Computed values

Within r2SCAN+rVV10, the ligand transfer O* + COF2 → O-COF* + F*, which hands F to a top Hf atom (originally bonded to 5 O) on bare a-HfO2 (1.19 nm² cell) (remark: one patch of a glass that a learned potential made) is found to have a fluorine-hafnium distance in the transition-state geometry, for the bond that forms of 3.69 Å, a carbon-oxygen distance in the transition-state geometry, for the bond that forms of 1.38 Å, a C-F separation at the saddle point (bond broken in the reaction) of 1.46 Å and a lower bound on the imaginary frequency of the transition state of 41 cm-1.